NiPtAg4Cu10 (space group Pm) was studied in OFR2 (remark: doubtful: it includes the strain energy of another functional's geometry), where its formation energy referenced to the R3m phases of NiAg$_{2}$Cu$_{5}$ and PtAg$_{2}$Cu$_{5}$ equals -10.15 meV atom⁻¹.